Computed values

Rb4KNaBi2 [P-6m2] by r²SCAN+rVV10 → hole effective mass mh* in the (001) plane 1.9 m_e, c-axis hole effective mass 23 m_e
La2Rh2Zn [C2/c] by r2SCAN → B0 86 GPa
Cs2BiTe3 [Cmcm] by r²SCAN+rVV10 → optical absorption per unit volume of a small spherical particle in water between 400 and 700 nm 14 μm²/μm³, optical absorption per unit volume of a small spherical particle in water between 700 and 1350 nm 5.2 μm²/μm³
C18H14Cl2PdSe2 [P-1] by r²SCAN+rVV10 → mean Pd Bader volume 18.6 Å3, mean C Bader volume 11.2 Å3, mean H Bader volume 6.3 Å3, mean Se Bader volume 22.1 Å3, mean Cl Bader volume 32.4 Å3
CaBi6O4(AsO4)4 [P-1] by r2SCAN → number of 4p electrons per arsenic atom in filled states 1.2, mean energy of the filled arsenic 4p states measured from the valence band edge -4.66 eV, number of 2p electrons per oxygen atom in filled states 5.0, mean energy of the filled oxygen 2p states measured from the valence band edge -2.38 eV
LiSrBiCl6 [P-31c] by r²SCAN+rVV10 → principal EFG component Vzz at the Li site 0.011 ×10²¹ V/m², electric field gradient asymmetry η at the lithium nucleus 0.00, Li quadrupolar coupling constant CQ (absolute value) 0.011 MHz, frequency of the uppermost Li NQR line 0.005 MHz, principal EFG component Vzz at the Sr site 2.35 ×10²¹ V/m², electric field gradient asymmetry η at the strontium nucleus 0.00
Ti10GaSb5 [I422] by r2SCAN → magnetization 0.031 T, degree of spin polarisation at the Fermi energy 7 %
Cs2TlV3F12 [P-1] by HSE06 → maximum absolute local magnetic moment on V (atomic-sphere integration) 1.52 μB
Sc2PtCu [Fm-3m] by r2SCAN → DOS(EF) (with SOC) 0.58 per eV per atom, atomisation energy per atom including spin-orbit effects 5.10 eV per atom
calcium sulphide (CaS) [P63/mmc] by r²SCAN + SOC → valence-band spin-splitting energy 0.00 meV, coefficient α of the SOC-induced valence-band spin splitting 0.00 eV Å, conduction-band spin splitting 0.00 meV, conduction-band spin-splitting coefficient α 0.00 eV Å
Y2Rh2Ag [P4/mbm] by r2SCAN → principal EFG component Vzz at the Y site -6.97 ×10²¹ V/m², electric field gradient asymmetry η at the yttrium nucleus 0.65, principal EFG component Vzz at the Rh site 9.25 ×10²¹ V/m², electric field gradient asymmetry η at the rhodium nucleus 0.39, principal EFG component Vzz at the Ag site 13.8 ×10²¹ V/m², electric field gradient asymmetry η at the silver nucleus 0.00
ScMg2Au [P4mm] by r2SCAN → formation enthalpy -0.4 eV per atom
SrNiSb [P63/mmc] by r²SCAN+rVV10 → Fermi-level DOS projected onto Sr 4d orbitals (per eV per Sr atom) 0.27, Fermi-level DOS projected onto Ni 3d orbitals (per eV per Ni atom) 1.17, Fermi-level DOS projected onto Sb 5s orbitals (per eV per Sb atom) 0.017, Fermi-level DOS projected onto Sb 5p orbitals (per eV per Sb atom) 0.56
Y2Ir7B3 [P6/mmm] by r2SCAN → imaginary part of the interband dielectric function at 0.5 eV 56, imaginary part of the interband dielectric function at 0.75 eV 47, imaginary part of the interband dielectric function at 1 eV 40, imaginary part of the interband dielectric function at 1.25 eV 34, imaginary part of the interband dielectric function at 1.5 eV 27, imaginary part of the interband dielectric function at 2 eV 24
Ca2CoPtN [P4/mmm] by r2SCAN → elastic tensor component C11 154 GPa, elastic tensor component C12 38.8 GPa, elastic tensor component C13 43.8 GPa, elastic tensor component C33 294 GPa, elastic tensor component C44 32.7 GPa, elastic tensor component C66 43.7 GPa
Sc12FeAl3 [Cmmm] by r2SCAN → magnetization 0.066 T, degree of spin polarisation at the Fermi energy 0.0 %
C18H22N4O6 [P-1] by HSE06 → theoretical band-gap energy 4.5 eV
C12H9BrCl2N2O4 [P-1] by r²SCAN + SOC → valence-band spin-splitting energy 0.00 meV, coefficient α of the SOC-induced valence-band spin splitting 0.00 eV Å, conduction-band spin splitting 0.00 meV, conduction-band spin-splitting coefficient α 0.00 eV Å
CaZnGa [C2/m] by r2SCAN → average volume per atom 21 A^3/atom
C4H8Li2N8O10 [P-1] by r²SCAN+rVV10 shifted to the HSE06 gap → lowest photon energy with direct absorption coefficient α_dir ≥ 1 μm⁻¹ 4.01 eV, theoretical absorption threshold measured from the band-gap energy 0.29 eV, lowest photon energy with direct absorption coefficient α_dir ≥ 10 μm⁻¹ 4.01 eV, direct-transition absorption coefficient α(589 nm) 0.00 per μm, limiting efficiency of a 0.5-micrometre-thick solar cell based on the direct absorption spectrum 0.0 %
CrMnCoGe [F-43m] by r2SCAN → number of 4s electrons per germanium atom in filled states 1.4, mean energy of the filled germanium 4s states measured from the Fermi level -10.09 eV, number of 4p electrons per germanium atom in filled states 3.3, mean energy of the filled germanium 4p states measured from the Fermi level -4.59 eV
CaLa2Cu [P4/mmm] by r2SCAN → unscreened Drude plasma energy 3.19 eV, minimum principal-axis bare plasma energy ħω_p,min 2.75 eV, ħω of the lowest plasmon 9.96 eV, Q_LSP (−ε′/ε″) at 633 nm 0.53, absorptance averaged over the solar spectrum in the opaque limit 39 %, daylight transmission at 10 nm thickness 37 %
Sc2NiPtC [P4/mmm] by r2SCAN → principal EFG component Vzz at the Sc site -7.20 ×10²¹ V/m², electric field gradient asymmetry η at the scandium nucleus 0.02, Sc quadrupolar coupling constant CQ (absolute value) 38.3 MHz, frequency of the uppermost Sc NQR line 8.21 MHz, principal EFG component Vzz at the Ni site -5.98 ×10²¹ V/m², electric field gradient asymmetry η at the nickel nucleus 0.00
C7H7ClCuNO [P21/c] by r²SCAN+rVV10 → theoretical band-gap energy 1.1 eV
GdTiSbO6 [P312] by r2SCAN → Ti quadrupolar coupling constant CQ (absolute value) 9.64 MHz, frequency of the uppermost Ti NQR line 2.07 MHz, principal EFG component Vzz at the Sb site 2.42 ×10²¹ V/m², electric field gradient asymmetry η at the antimony nucleus 0.00, Sb quadrupolar coupling constant CQ (absolute value) 31.8 MHz, frequency of the uppermost Sb NQR line 9.54 MHz
Ca3Co4Sn4 [I-43m] by r2SCAN → mean Ca Bader volume 14.9 Å3, mean Co Bader volume 15.6 Å3, mean Sn Bader volume 30.7 Å3
BaCuHgF6 [C2] by r2SCAN → first-neighbor distance r(Cu–F) 1.87 Å, first-neighbor distance r(Hg–F) 2.17 Å, first-neighbor distance r(Ba–F) 2.59 Å
Nb2Rh2InBi [I-42d] by r2SCAN → B0 157 GPa
Ti2AuAl3 [R-3m] by r2SCAN → theoretical band-gap energy 0.0 eV
TiNi9Zn2 [P4/mmm] by r2SCAN → formation enthalpy -0.2 eV per atom
C12H12CuN10O6 [P-1] by r²SCAN+rVV10 → bulk modulus divided by modulus of rigidity 2.36, longitudinal elastic wave velocity (vl) 3.71 km s⁻¹, transverse elastic wave velocity vt 1.93 km s⁻¹, Debye-averaged speed of sound 2.16 km s⁻¹, Debye temp. 301 K, minimum lattice thermal conductivity 0.92 W/m-K
PbV6O11 [Cc] by r²SCAN+U → depth of the opposite-spin VBM below the overall VBM 0.07 eV, CBM offset between the two spin channels 0.73 eV